Simulation summary

Crystal & Symmetry & Functional & Remark & Excess enthalpy over a mechanical mixture of P4/mmm BaPd$_2$As$_2$ and P4/mmm BaPd$_2$Bi$_2$ [meV atom⁻¹] \\
\hline
barium palladium bismuth arsenide Ba$_2$Pd$_4$Bi$_3$As & I4mm & rVV10 & doubtful: it includes the strain energy of another functional's geometry & 16.16 \\